Computed values

Calculations on ordered Si1.5Ge0.5C3 (No. 8) (+1.2% [100] uniaxial strain) with DFT-HSE06 yield a calculated E_gap of 1.22 eV.

Calculations on La2MgPbO5 (No. 71) (constrained to the BaMgLa2O5 lattice) with DFT-r2SCAN yield a mean nearest-neighbor separation of 2.290 angstrom and a mean bond length between the Pb site and its 10 nearest neighbours of 3.013 angstrom.